Computed values

Al2Cu (#140), Si_Cu, modelled in a 96-site supercell of the θ phase; DFT-r2SCAN (remark: the lone Si has another site of nearly the same energy); intermediate principal value of the double-force tensor 2.2 eV; maximum principal value of the elastic dipole P_ij 4.8 eV